Calculations on CH4 adsorbed on the β-Si3N4(0001) surface bearing 6.0 Cl and 6.0 NH groups per nm² (molecular adsorption, coverage 0.67 nm⁻²) with r2SCAN+rVV10 yield a minimum nonbonded C(ads)···Cl(surf) distance of 3.51 Å and a largest C-H bond length change upon adsorption of 0.002 Å.